Computed values

r2SCAN meta-GGA run on Lu4CSe3 in Cmmm finished: density = 9.569 g/cm³, mean distance to the nearest neighbour = 2.600 Å, lattice constant a = 7.891 Å, lattice constant b = 11.00 Å, lattice constant c = 3.793 Å, mean distance from the Se site to its 6 nearest neighbours = 2.845 Å
DFT (PBEsol) run on Ti3Pd2PtIn3 in P-62m, +2.4% uniaxial strain along [0001] finished: density of states within about 0.2 eV of the Fermi level = 0.651 states/eV per atom, largest spin moment on one atom = 0.312 μB, uniaxial stress, positive in tension = 1.260 GPa
SevenNet-l3i5 (machine-learned potential) run on Ta3TiRh4Cu16 in P-43m, at 8 GPa finished: volume = 12.4 Å³ per atom
r2SCAN meta-GGA run on Au2GaPb2 in Cmc21, -2.25% uniaxial strain along [100] finished: volume = 25.8 Å³ per atom
MS2 run on orthorhombic In3Pt3La2 in Amm2 (remark: doubtful: it includes the strain energy of another functional's geometry) finished: energy of formation = -0.70 eV per atom
r2SCAN meta-GGA run on rhombohedral ZnHg2BeTe4 in R3m finished: energy of formation = -0.29 eV per atom
r2SCAN meta-GGA run on trigonal Ga2NiRu3 in P-3m1 finished: density of states within about 0.2 eV of the Fermi level = 0.860 states/eV per atom
HSE06 hybrid DFT run on tetragonal Sc2Sr2O5 in P4/mmm finished: calculated smallest direct gap = 3.489 eV
DFT (PBEsol) run on monoclinic Rh2Y5O12 in C2/m, pressure: 8 GPa finished: volume = 12.3 Å³ per atom
PBEsol+U run on monoclinic CoAuNa2O4 in Pm finished: largest spin moment on one atom = 1.668 μB
r2SCAN+D3(BJ) run on trigonal AgScP2Se6 in P-31c finished: energy of formation = -0.63 eV per atom
DFT (PBEsol) run on monoclinic RuZrSi in P21/m finished: energy of formation = -0.92 eV per atom